Simulation summary

Calculations on CuNiSn4 in No. 166 with PET-OMat-S (machine-learned potential) yield a bulk modulus B of 70 GPa.
Calculations on CsRbPdCl4 in Pmmm with N12 yield a bulk modulus B of 10 GPa.
With DFT (PBEsol), we obtain for BaScPd2Ga2 in P-3m1 a bulk modulus B of 69 GPa.
With SevenNet-0 (machine-learned potential), we obtain for ZrZnGa in No. 12 a bulk modulus B of 101 GPa.
With DFT (PBEsol), we obtain for HfZr3O8 in P2/m a bulk modulus B of 213 GPa.
Calculations on LiZrIrSn in F-43m with PET-OMAD-S (machine-learned potential) yield a bulk modulus B of 139 GPa.
With SevenNet-l3i5 (machine-learned potential), we obtain for Sc2HfGa in P4/mmm a bulk modulus B of 53 GPa.
Calculations on Ba4Po3Te in No. 221 with optPBE-vdW yield a bulk modulus B of 27 GPa.
With DFT (PBEsol), we obtain for LaNiSiN in No. 129 a bulk modulus B of 150 GPa.
With DFT (PBEsol), we obtain for YAgAl in P-62m a bulk modulus B of 87 GPa.
With rVV10, we obtain for KH4WNS4 in No. 82 a bulk modulus B of 15 GPa.
With DFT (PBEsol), we obtain for Sr3SSe2 in No. 71 a bulk modulus B of 48 GPa.
Calculations on LiFePb2O6 in No. 146 with MACE-MPA-0 (machine-learned potential) yield a bulk modulus B of 84 GPa.
Calculations on Sn3STe2Se3 in P1 with r2SCAN+D3(BJ) (remark: doubtful: it relaxed to a cell whose proportions differ from the given one's by over 8%) yield a bulk modulus B of 30 GPa.
With PBEsol+U, we obtain for SrWF6 in No. 149 a bulk modulus B of 27 GPa.
With HSE06 hybrid DFT, we obtain for NaTl4Br3I2 in No. 12 a bulk modulus B of 13 GPa.
Calculations on Ta4NbW in No. 38 with DFT (PBEsol) yield a bulk modulus B of 218 GPa.
With rVV10, we obtain for Ni4TeS3 in No. 6 a bulk modulus B of 45 GPa.
Calculations on Y3AsTe2 in No. 164 with PET-OMat-S (machine-learned potential) yield a bulk modulus B of 64 GPa.
Calculations on GaAlNP in No. 17 with PET-OMAD-S (machine-learned potential) yield a bulk modulus B of 117 GPa.
With DFT (PBEsol), we obtain for CsKTe in No. 166 a bulk modulus B of 12 GPa.
With PET-OMAD-S (machine-learned potential), we obtain for VB3 in No. 166 a bulk modulus B of 230 GPa.
Calculations on In2Al3As5 in No. 44 with PET-MAD-S 1.6 (machine-learned potential) yield a bulk modulus B of 63 GPa.
With MACE-MPA-0 (machine-learned potential), we obtain for TaRhNiCu in No. 119 a bulk modulus B of 227 GPa.